DFT results

Crystal  Symmetry  Theory  Result
Na$_{3}$Mn$_{3}$Si$_{2}$O$_{10}$  Pm, #6  r²SCAN+U  mass per unit volume 3.22 g/cc; decomposition energy ΔE$_{d}$ (compound minus competing phases) 138 meV/atom
ScCo2Si  Fm-3m  r²SCAN  mass per unit volume 6.34 g/cc; decomposition energy ΔE$_{d}$ (compound minus competing phases) 61 meV/atom; cohesive energy 5.07 eV/atom; DOS at the Fermi level 0.22 per eV per atom